First-principles data

compound; symmetry; system; method; remark; result
gallium nitride; P6₃mc; Cu substituting for Ga at an a-type threading edge dislocation (TED), Burgers vector 1/3⟨11-20⟩, line along [0001], glide plane (1-100), core structure: 8 ring, one defect per 10.4 Å of line; HSE06 on r²SCAN geometries; not checked against measurements; transition level above the bulk valence band (-1/-2, in the bulk) 2.94 eV
bare rutile GeO2(110); -; ordered monolayer of the amine C6H7N (R-NH2 → RNH2*, R = phenyl), 3.74 molecules per nm², 2 per cell; r²SCAN+rVV10 on rev-vdW-DF2 geometries; "this kind of calculation missed its lab check; sensitive to the slab's thickness; such changes were mostly too negative; not every molecule is bonded to the surface"; change in work function on coating (the step in the vacuum level, with no band bending) -2.89 eV
LiF(100); -; ligand transfer F* + B(NMe2)3 → NMe2* + BF(NMe2)2, which hands NMe2 to a top Li atom (originally bonded to 5 F), 1.18 nm² cell; ωB97M-V//r²SCAN+rVV10; "r2SCAN+rVV10 missed its lab check on barriers; a lower path may exist; a surface atom is also pulled from its site; the product has a lower form; the saddle may be that of another motion"; overall barrier (largest rise from any state to a later one, desorption included) 3.74 eV
adsorbed CCCHC(C)O on Rh(100); -; -; r²SCAN+rVV10//rev-vdW-DF2; the same calculation in rev-vdW-DF2 missed its lab check; formation energy (against CH4(g), H2O(g) and H2(g)) 6.86 eV
amorphous indium gallium zinc oxide with an atomic ratio of In:Ga:Zn = 10:1:1; -; "Ga atom (bonded to 5 O; 3.65 Å from the defect) at interstitial H (charge -1; as H on metal; nearest metals In at 1.7 Å, In at 2.0 Å, In at 3.1 Å, In at 3.5 Å and Ga at 3.7 Å)"; r2SCAN meta-GGA; "not checked against measurements; a learned potential made the glass; usually not the lowest form at this charge; without the cell's charged background, about 0.2 eV higher per unit of positive charge; with the core hole its sign may differ"; "initial-state Ga 1s binding-energy shift (relative to its element's mean in the defect-free film) -0.06 eV; initial-state Ga 1s binding-energy shift (relative to the same atom without the defect) -0.10 eV"
non-crystalline In₂O₃; -; O atom (bonded to 4 In at 2.15 to 2.36 Å), melt-quench model no. 5, without defects; r²SCAN with semicore states; "such values missed their lab check; a learned potential made the glass"; quadrupole coupling C_Q of ¹⁷O 1.13 MHz
amorphous In-Ga-O with In:Ga = 2:1; -; "O atom (bonded to 2 In and 2 Ga; 3.30 Å from the defect) at interstitial H (charge +1; as a hydroxyl; nearest metals In at 2.3 Å, Ga at 2.4 Å, Ga at 2.7 Å, In at 3.0 Å and In at 3.2 Å)"; r2SCAN meta-GGA; "such values missed their lab check; a learned potential made the glass; the sign means little, as η is near 1"; "quadrupole coupling C_Q of ¹⁷O -2.07 MHz; field-gradient asymmetry η 0.95"
tungsten; Im3̄m; step along the [01̄1] direction, of the type produced by an offcut toward (100), on the (211)-oriented surface, no reconstruction, monolayer-high, from the (833) vicinal surface with 10.0 Å wide terraces; DFT (PBEsol); such dipoles came out smaller than the few measured ones; step dipole moment per period (positive if it lowers the work function) 0.197 D
ZrCl₄ + (CH₃)₂NNH₂ → Zr(CH₃N(CH₃)NH)Cl₃ + HCl (protonolysis, gas phase); -; -; ωB97M-V//ωB97X-D3(BJ); this method missed its lab check on transition metals' reaction enthalpies; "reaction enthalpy at 298 K 4.0 kJ/mol; Gibbs energy of reaction at 100 °C and 1 bar 12.3 kJ/mol; Gibbs energy of reaction at 200 °C and 1 bar 14.6 kJ/mol; Gibbs energy of reaction at 300 °C and 1 bar 16.8 kJ/mol; Gibbs energy of reaction at 400 °C and 1 bar 18.8 kJ/mol"
rhenium solute at the Σ11[11̄0](113) symmetrical tilt grain boundary in face-centered cubic copper; -; Cu substitutional site, 2.2 Å off the boundary plane, 1 solute/0.85 nm²; r2SCAN meta-GGA; this method missed its lab check; segregation energy from a substitutional site in bulk Cu (negative if bound) -0.07 eV
2H-aluminum nitride; -; Re_Al center, M_tot = 5 μ_B at q = -1, M_tot = 4 μ_B at q = -2, metastable state at q = -2; r²SCAN + one-dimensional multiphonon theory with HSE06 coupling; "the carrier changes its orbital on the way; such values missed their lab check badly, and real capture can be far faster"; direct multiphonon capture cross-section at 300 K (electron capture at charge -1) 9.1e-19 cm²
amorphous indium gallium zinc oxide with an atomic ratio of In:Ga:Zn = 5:1:6; -; "O atom (bonded to 1 In, 1 Ga and 1 Zn; 3.16 Å from the defect) at interstitial H (charge +1; as a hydroxyl; nearest metals Zn at 2.4 Å, Ga at 2.6 Å, Zn at 2.6 Å, Zn at 2.7 Å and In at 2.8 Å)"; r2SCAN meta-GGA; "not checked against measurements; a learned potential made the glass; without the cell's charged background, about 0.2 eV higher per unit of positive charge; with the core hole its sign may differ"; "initial-state O 1s binding-energy shift (relative to its element's mean in the defect-free film) 0.00 eV; initial-state O 1s binding-energy shift (relative to the same atom without the defect) 0.13 eV"
monoclinic hafnium oxide; -; Cuᵢ-Zr_Hf associate, charge +3, atom: Zr with 7 O at 2.04 to 2.32 Å, part of the defect; HSE06 ΔSCF on r²SCAN geometries; such values missed their lab check, which had only other elements; core-level Zr 3d binding-energy shift (relative to Zr on Hf's site at charge 0) 0.75 eV
rhombohedral perovskite lanthanum aluminate; -; Hf_Al-Ca_La associate, in the q = 0 charge state; r2SCAN meta-GGA; -; "Bader charge of O (one atom 1.5 Å from the defect's centre) -1.46 e; Bader charge of O (one atom 1.8 Å from the defect's centre) -1.45 e; Bader charge of O (one atom 2.0 Å from the defect's centre) -1.45 e; Bader charge of O (mean over 3 atoms 3.0 Å from the defect's centre) -1.56 e; Bader charge of O (one atom 3.2 Å from the defect's centre, the lower in value of 2 sorts there) -1.56 e; Bader charge of O (one atom 3.2 Å from the defect's centre, the higher in value of 2 sorts there) -1.46 e"
short-circuited MoSi₂(001)/Hf₀.₅Zr₀.₅O₂(001)/MoSi₂(001) capacitor with a ferroelectric Pca2_1 film and Si-terminated electrodes; -; 8 cation planes thick, ordered alloy, tetragonal MoSi2 strained to fit the film, abrupt single-domain model, polarization counted from cubic fluorite; LDA on r²SCAN+rVV10 geometries; the same calculation in HSE06 missed its lab check; electron barrier (interface that the polarization points toward) 2.04 eV
Pt at the CSL interface of Cu(111) with two graphene layers; -; one solute atom per 0.66 nm², matched at 12:13 surface cells, rotated by 16.1°, graphene strained by -1.5% and -1.5%; r²SCAN+rVV10; "the same calculation in r2SCAN missed its lab check; an idealized interface, with no sites tried inside the graphene"; "Rice-Wang change in the work of separation per solute atom (negative if embrittling) (solute on the Cu fracture surface) 0.06 eV; change in the work of separation per area (solute on the Cu fracture surface) 0.01 J/m²"
the reaction Sc(acac)2* → Sc(CH3C(O)CHC(CH2)O)(acac)* + H* on Sc/Si-terminated ScSi(010) (axes c < a < b); -; acac: acetylacetonate; r²SCAN+rVV10//rev-vdW-DF2; the same calculation in rev-vdW-DF2 missed its lab check; activation barrier from the adsorbed reactant 0.87 eV
Sb/Ni(111) (single adatom); -; -; RPBE; -; "distance to the nearest Ni atom (at the easiest hop's saddle) 2.44 Å; height above the clean surface's outermost atom (at the easiest hop's saddle) 1.99 Å; Bader charge (at the easiest hop's saddle) 0.22 e; magnitude of its Hirshfeld spin moment (at the easiest hop's saddle) 0.01 μB"
a free-standing (001) film of 6 cation layers cut from antipolar orthorhombic (Pbca) ZrO2; -; indexed on a 10.1 × 5.3 × 5.1 Å cell, with 2 HF taken up on each face per 53 Å² cell; r²SCAN+rVV10; not checked against measurements; "mean bond length of O bound to 4 cations (at the surface) 2.21 Å; mean Bader charge of O bound to 4 cations (at the surface) -1.35 e; mean bond length of OH bound to 2 cations (at the surface) 2.19 Å; mean Bader charge of OH bound to 2 cations (at the surface) -0.68 e"
reaction of HF₂⁻ with Ge(OGeH₃)₃-GeH₃ in water breaking the Ge-Ge bond (cluster model of Ge under native GeOx); -; 3 added explicit waters, c(etchant) = 1 mol/L, along the associative path; PBE0-D3(BJ)/SMD//B3LYP-D4; "this method missed its lab check; no saddle was found, so a constrained structure stands in for it"; Gibbs energy of the second transition state relative to the separated reactants (Ge-Ge breaks, 25 °C) 146.5 kJ/mol
amorphous Ga-Zn-O with Ga:Zn = 1:5; -; "O atom (bonded to 4 Zn; 3.49 Å from the defect) at an O vacancy (charge +2; the missing O was bonded to 4 Zn; nearest metals Zn at 2.1 Å, Zn at 2.4 Å, Zn at 2.6 Å, Zn at 3.0 Å and Ga at 3.2 Å)"; LAK on r²SCAN geometries; "such values missed their lab check; a learned potential made the glass; includes a lasting rearrangement of the glass"; quadrupole coupling C_Q of ¹⁷O 2.99 MHz
amorphous In-Zn-O with In:Zn = 1:5; -; "interstitial H (charge 0; as H on metal; nearest metals Zn at 1.7 Å, Zn at 1.7 Å, Zn at 2.4 Å, Zn at 2.7 Å and Zn at 2.8 Å)"; HSE06 hybrid DFT; "not checked against measurements; a learned potential made the glass"; energy relative to the mean of the two neighbouring charge states (positive if this form is never stable, counting only the hydride at -1) 2.04 eV
dissociation of adsorbed CH₃OH into adsorbed CH₂OH and H on CH₃-precovered Ru(0001) (5.9 CH₃ per nm²); -; in-plane cell area 1.02 nm²; rev-vdW-DF2; "this method missed its lab check on clean surfaces' barriers; any barrier to entering the layer is left out"; energy of the transition state relative to the gas-phase reactant 0.24 eV
cobalt monosilicide; P2₁3; free-standing (110) slab, 0.62 nm thick,, N = 12 layers, Si-terminated both sides, cleaved 0.58 Å above the next mixed Co/Si layer, F coverage 3.7 atoms/nm² (ordered, top face only), T = 300 K, current ∥ [001]; r2SCAN meta-GGA; "not checked against measurements; magnetic here, unlike the bulk, perhaps spuriously; functionals differ widely on its moments; very sensitive to the Fermi level"; "ballistic conductance per width 0.818 G₀/nm; ballistic conductance per cross-sectional area 0.102 ×10¹⁵ S/m²; ratio to the bulk's ballistic conductance per area 1.56; ratio to the bulk's conductivity (at the same constant relaxation time) 2.65; share of the ballistic conductance in the majority spin channel 98 %; ratio to the clean film's ballistic conductance (along the same crystal direction) 0.464"